First-principles data

SrAl2Ga2 (I4/mmm)
functional: rev-vdW-DF2
remark: doubtful: it includes the strain energy of another functional's geometry
energy of mixing from SrAl4 and SrGa4 in the I4/mmm structure: -41.84 meV/atom

SrAlGa3 (I-4m2)
functional: GGA-PBE
remark: doubtful
energy of mixing from SrAl4 and SrGa4 in the I4/mmm structure: -7.862 meV/atom